First-principles data

* BeCdSSe in R3m, #160, (112̄0)-oriented surface, film thickness 5.8 Å: PBEsol surface energy 0.43 J/m²
* MnP-type NiSi in Pnma, #62, (0 0 1)-oriented surface, film thickness 11.3 Å: PBEsol (remark: doubtful: it includes the strain energy of another functional's geometry) surface energy 2.15 J/m²
* B33 ZrNi, (0 1 0)-oriented surface, film thickness 9.9 Å: LDA (remark: doubtful: it includes the strain energy of another functional's geometry) surface energy 1.88 J/m²
* α-cristobalite SiO2 in P41212, (100) surface, 10.1 Å film: PET-MAD-S 1.6 (machine-learned potential) surface energy 2.20 J/m² [measured: SiO2 (phase not stated): mean surface energy = 0.307 J/m² (silica)]
* hcp Ru in P6₃/mmc, #194, (0001)-oriented surface, film thickness 6.4 Å: EAM (force field) surface energy 3.03 J/m²
* ullmannite-type PdSbS in P2₁3, #198, (0 0 1)-oriented surface, film thickness 6.3 Å: PBE surface energy 0.45 J/m²
* ordered NiGe₀.₅Si₀.₅ in P2₁/m, #11, (0 1 0)-oriented surface, film thickness 6.8 Å: SevenNet-0 (machine-learned potential) surface energy 1.29 J/m²
* CuAl3 in C2/m, (010) surface, 9.8 Å film: PET-OMAD-S (machine-learned potential) surface energy 1.14 J/m²
* LaRhGe₃ in I4mm, #107, (1 0 0)-oriented surface, film thickness 4.4 Å: r2SCAN surface energy 1.07 J/m²
* TiWO₅ in Pmn2₁, #31, (1 0 0)-oriented surface, film thickness 9.5 Å: PBE surface energy 0.68 J/m²
* argutite (GeO₂), (1 0 0)-oriented surface, film thickness 4.5 Å: WC (remark: doubtful: it includes the strain energy of another functional's geometry) surface energy 0.97 J/m²
* ZnSiN2 in P3m1, (11-20) surface, 9.2 Å film: LDA (remark: doubtful: it includes the strain energy of another functional's geometry) surface energy 1.34 J/m²
* C₃Si₅ in R3m, #160, (112̄0)-oriented surface, film thickness 7.9 Å: r2SCAN (remark: doubtful: it includes the strain energy of another functional's geometry) surface energy 1.57 J/m²
* ordered CdSe₀.₂₅Te₀.₇₅ in Cm, #8, (0 1 0)-oriented surface, film thickness 6.9 Å: PBE surface energy 0.19 J/m²
* Ti₂TaW₃ in P3m1, #156, (112̄0)-oriented surface, film thickness 9.0 Å: LDA (remark: doubtful: it includes the strain energy of another functional's geometry) surface energy 3.00 J/m²
* fluorite-type CoSi₂, (1 1 1)-oriented surface, film thickness 6.1 Å: PBEsol surface energy 1.64 J/m²
* BiYO₃ in P3m1, #156, (112̄0)-oriented surface, film thickness 7.5 Å: PBEsol (remark: doubtful: it includes the strain energy of another functional's geometry) surface energy 0.60 J/m²
* ordered W₀.₂₅Mo₀.₇₅N in P6̄m2, #187, (112̄0)-oriented surface, film thickness 7.1 Å: PBEsol surface energy 2.76 J/m²
* beta-Ga2O3 in C2/m, (100) surface, 6.0 Å film: PBE+D3(BJ) (remark: doubtful: it includes the strain energy of another functional's geometry) surface energy 0.82 J/m²
* Ga₂Al₃P₂As₃ in Imm2, #44, (1 0 0)-oriented surface, film thickness 8.0 Å: PBE surface energy 0.72 J/m²
* BaAlSiH in P3m1, #156, (112̄0)-oriented surface, film thickness 8.6 Å: MACE-MPA-0 (machine-learned potential) surface energy 0.80 J/m²
* CoPtAuCu in Pmm2, #25, (1 1 0)-oriented surface, film thickness 4.4 Å: SevenNet-0 (machine-learned potential) surface energy 1.31 J/m²
* NiFe in Pmma, #51, (0 0 1)-oriented surface, film thickness 17.2 Å: MACE-MPA-0 (machine-learned potential) surface energy 2.39 J/m²
* m-ZrO₂, (0 0 1)-oriented surface, film thickness 7.8 Å: rigid-ion Morse (force field) surface energy 2.51 J/m² [measured: ZrO2 (monoclinic, P21/c): mean surface energy = 3.4 J/m² (surface enthalpy, anhydrous surface, averaged over facets, calorimetry on nanoparticles)]
* Ta5Nb in P2/m, (100) surface, 5.7 Å film: r²SCAN+D3(BJ)-ATM surface energy 3.16 J/m²
* ordered Sc₀.₅Ga₀.₅N in R3̄m, #166, (101̄0)-oriented surface, film thickness 3.6 Å: LDA (remark: doubtful: it includes the strain energy of another functional's geometry) surface energy 2.09 J/m²
* TiNbB₂ in Amm2, #38, (0 1 0)-oriented surface, film thickness 4.9 Å: LDA (remark: doubtful: it includes the strain energy of another functional's geometry) surface energy 4.09 J/m²
* TaMo in Cmmm, #65, (0 1 0)-oriented surface, film thickness 9.3 Å: PBEsol (remark: doubtful: it includes the strain energy of another functional's geometry) surface energy 2.78 J/m²
* anti-CdI2-type Ta₂C, (112̄0)-oriented surface, film thickness 7.7 Å: PBEsol surface energy 3.80 J/m²
* NaCl-type SrTe, (1 1 0)-oriented surface, film thickness 14.0 Å: PBE surface energy 0.63 J/m²
* Mg3Sn in P63/mmc, (0001) surface, 7.7 Å film: LDA (remark: doubtful: it includes the strain energy of another functional's geometry) surface energy 0.67 J/m²
* Al2NP in P3m1, (11-20) surface, 3.5 Å film: PBEsol surface energy 0.50 J/m²